Simulation summary

layered hexagonal (held flat) AlN with Zr on 12.5% of the cation sites and compensating vacancies on 4.17% of the cation sites, stress-free, one quasi-random Al40Zr6N48 cell by r2SCAN meta-GGA (remark: not checked against measurements) → unit-cell parameter a 3.353 angstrom, unit-cell parameter c 4.260 angstrom